Computed values

Si(001)-(2×1):Cl, reaction GeH4(g) + Cl* → GeH3* + HCl(g) (exchange with a surface group; the two bonds swap partners) at a surface Si atom, 2.36 nm² supercell by ωB97M-V//r²SCAN+rVV10 (remark: not checked against measurements) -> transition-state energy relative to the adsorbed state 1.94 eV, TS energy vs. separated reactants 1.78 eV, reverse reaction barrier relative to the adsorbed product state 1.26 eV
H-covered Ge(111) with one adatom bound to each topmost Ge, etch step (*Ge)SiHF2 + HCl(g) → *GeH + SiHClF2(g) (HCl breaking the last Si-Ge back bond), cell area 1.25 nm² by r²SCAN+rVV10 (remark: this method missed its lab check on barriers) -> intrinsic activation barrier (referenced to the adsorbed reactants) 1.21 eV, ETS (relative to separated reactants) 1.02 eV, activation energy of the reverse reaction starting from the adsorbed products 1.93 eV
amorphous SiO2 with 4.1 OH per 100 Å² of surface, reaction [C2H3O2]* + Mo(C6H6)2 → [C2H3O2]Mo(C6H6)* + C6H6 at a full inhibitor layer of acetic acid (bound by AcOH + OH* → C2H3O2* + H2O; 3.4 per nm²), surface cell area 1.45 nm² by rev-vdW-DF2//r²SCAN+rVV10 (remark: not checked against measurements; from a constrained structure, not a true saddle; one patch of a glass that a learned potential made; the slab has a lower form) -> ΔE‡ (from the adsorbed state) 1.96 eV
hydroxylated monoclinic HfO2(-111), with 2.3 terminal OH, 2.3 bridging OH and 2.3 H2O per nm², reaction O-H* + SiMe3(NMe2) → O-SiMe3* + HNMe2 (first ligand exchange), cell area 1.31 nm² by r²SCAN+rVV10 (remark: this method missed its lab check on barriers; a higher saddle may lie on the way; a lower path may exist) -> transition-state energy above the adsorbed reactants 0.55 eV, energy of the transition state with respect to the infinitely separated reactants -0.27 eV
AlN(0001) 2×2 (N adatoms, H-covered), reaction AlCl3(g) + H* → AlCl2* + HCl(g) (exchange with a surface group; the molecule's Cl atom bonds to the surface group's H atom, and the rest of the molecule stays on the surface) at a surface N adatom, 1.00 nm² supercell by HSE06-D3(BJ)//r²SCAN+rVV10 (remark: not checked against measurements; no saddle was found) -> transition-state energy relative to the adsorbed state 2.09 eV
Si0.5Ge0.5(100)-2×1 capped with one F per dimer atom, etch step F2(g) → F (on a further Ge) + F (on its neighbour Ge and a further Ge), with the surface's Ge-Ge parted (the first reaction of F2 near the Si-Ge back bond of (*Ge)2SiF2; once the site has reacted with 1 F2), at a site where one Ge atom starts bonded to Si at 2.37, Ge at 2.43, Ge at 2.44, Ge at 2.44 Å, 1.22 nm² cell by HSE06-D3(BJ)//r²SCAN+rVV10 (remark: r2SCAN+rVV10 missed its lab check on barriers; another bond may react more easily; one random arrangement of the alloy) -> ΔE‡ relative to the adsorbed state 0.08 eV, ETS relative to the separated reactants 0.04 eV, reverse activation energy 4.32 eV, effective barrier, defined as the largest rise from any state to a later state 0.08 eV
β-Si3N4(0001) with 6.0 NH2 and 6.0 NH per nm², reaction N-H* + WCl5 → N-WCl4* + HCl (first ligand exchange), 1.50 nm² cell by HSE06-D3(BJ)//r²SCAN+rVV10 with a ωB97M-V cluster correction (remark: r2SCAN+rVV10 missed its lab check on barriers; a lower path may exist) -> activation energy from an intermediate 0.57 eV, TS energy vs. separated reactants -1.21 eV, reverse barrier relative to an intermediate state 0.49 eV
clean InP(110), reaction AsH2C(CH3)3(g) → AsHC(CH3)3* + H* (dissociative adsorption; AsHC(CH3)3 goes to the In atom and H to the P atom) at two bonded surface atoms (bare In and bare P), 1.47 nm² cell by HSE06-D3(BJ)//r²SCAN+rVV10 (remark: r2SCAN+rVV10 missed its lab check on barriers) -> transition-state energy above the adsorbed reactants 1.19 eV, energy of the transition state with respect to the infinitely separated reactants -0.04 eV, reverse activation energy 1.30 eV
a-AlOF, ligand transfer F* + AlCl(CH3)2 → CH3* + AlFCl(CH3), which hands CH3 to a top Al atom (originally bonded to 4 F and 2 O), 1.39 nm² supercell by ωB97M-V//r²SCAN+rVV10 (remark: r2SCAN+rVV10 missed its lab check on barriers; a higher saddle may lie on the way; a lower path may exist; one site of one small amorphous model; other bonds change too; the barrier may be largely the molecule's release from another site; the starting site has a lower form) -> ΔE‡ relative to the adsorbed state 1.99 eV
bare TiN(100) surface, reaction Mo(PhEt)2 → Mo(PhEt)* + PhEt* (Mo(PhEt)2 = bis(ethylbenzene)molybdenum) at a full inhibitor layer of pyridine (bound by pyridine → C5H4N* + ½ H2; 4.5 per nm²), surface cell area 1.78 nm² by r²SCAN+rVV10 (remark: not checked against measurements; from a constrained structure, not a true saddle; its electronic state is in doubt) -> ΔE‡ (from the adsorbed state) 8.59 eV